Within r2SCAN+rVV10, a film of tetragonal FePt(100) on tetragonal HfO2(001) is found to have a shortest distance across of 1.98 Å and an interface dipole of -0.587 eV.